First-principles data

[r2SCAN with HSE06 band edges] monoclinic SrCuInS3 (strontium copper indium sulfide) (P21/m), La(Sr), at the defect's most favorable μ limit (remark: further charges may be stable): formation energy with Fermi level in mid gap = 0.44 eV
[r²SCAN] hexagonal RbAu5 intermetallic (P6/mmm), (0001) surface, terminated by 3 Au, with RbAu2 beneath and, on the other side, RbAu2-terminated, with 3 Au beneath: mean surface energy = 0.85 J/m², mean tensile surface stress averaged over directions = 1.6 N/m
[r²SCAN] CuAl0.5B0.5Se2 (I-42d), random alloy: volume = 19.2 Å³/atom
[r2SCAN with HSE06 band edges] triclinic SrSiO3 (strontium metasilicate) (P-1), Er(Sr), 2i site at (0.08, 0.41, 0.34), under the growth conditions most favorable for the defect: formation energy with Fermi level at valence band top (charge +1) = -4.19 eV, formation energy with Fermi level at valence band top (charge 0) = 1.90 eV, formation energy with Fermi level at valence band top (charge -1) = 8.20 eV
[r²SCAN] gurimite (barium orthovanadate), self-trapped electron: trapping energy = 0.72 eV, level below conduction band = 1.74 eV, distortion energy = 1.02 eV, hopping barrier = 0.29 eV
[r2SCAN with HSE06 band edges] rhombohedral O12Sc6Te (R-3), V(Sc), at the defect's most favorable μ limit (remark: further charges may be stable): formation energy with Fermi level at valence band top (charge +3) = 1.97 eV, formation energy with Fermi level at valence band top (charge +2) = 2.85 eV, formation energy with Fermi level at valence band top (charge +1) = 4.05 eV, formation energy with Fermi level at valence band top (charge 0) = 5.61 eV, formation energy with Fermi level at valence band top (charge -1) = 7.43 eV, formation energy with Fermi level at valence band top (charge -2) = 9.31 eV
[r²SCAN] orthorhombic BaP10 (barium phosphide) (Cmc21), (010) surface, BaP-terminated, with 2 P beneath, from the bulk band edges: ionization energy = 4.29 eV
[r2SCAN with HSE06 band edges] orthorhombic Ca2SiS4 (calcium thiosilicate) (Pnma), Al(Si): transition level above valence band (0/-1) = 0.93 eV, transition level below conduction band (0/-1) = 3.33 eV